{"formula": "CaTiCo10", "sg": "P6/mmm", "case": "-3% biaxial strain in the (0001) plane", "xc": "GGA-PBEsol", "remark": "doubtful", "total magnetic moment per atom [μB per atom]": 1.12}
{"formula": "TiVO4", "sg": "P-421m", "xc": "GGA-PBEsol", "total magnetic moment per atom [μB per atom]": 0.17}